## aqueous cleavage of the Sn-O bond of Sn(OH)3-OGa(OH)2(H2O) (a cluster model of an oxide of In, Ga, Zn or Sn, such as IGZO or ITO) by H3PO4, with 3 extra explicit water molecules and 1 M etchant, route where the new group first attaches to the metal
LC-ωPBE-D3(BJ)/SMD//B3LYP-D4 results
remark: this method missed its lab check; the change with temperature is unreliable; rough, as its top isn't a saddle; the metal has fewer neighbors than in many solids, so may react far more easily than its film; the metal may hold too few waters; ωB97M-V's barriers on metals are below measured ones; forms with a further bridge, which can be much lower, were left out
log10(k$_{Eyring}$/s⁻¹) per bond at 80 °C with 1 mol/L etchant: 4.3
log10(k$_{Eyring}$/s⁻¹) per bond at 160 °C with 1 mol/L etchant: 5.9

## the aqueous cleavage of the Ga-O bond of GaF2(H2O)-OGa(OH)2(H2O) (a cluster model of Ga2O3) by water, 3 further explicit waters, in pure water, hydrolysis
LC-ωPBE-D3(BJ)/SMD//B3LYP-D4 results
remark: this method missed its lab check; the change with temperature is unreliable; the metal has fewer neighbors than in many solids, so may react far more easily than its film; the metal may hold too few waters; ωB97M-V's barriers on metals are below measured ones; forms with a further bridge, which can be much lower, were left out
log10 of the reaction rate per bond in 1/s from the Eyring equation for pure water at 80 °C: 7.3
log10 of the reaction rate per bond in 1/s from the Eyring equation for pure water at 160 °C: 7.5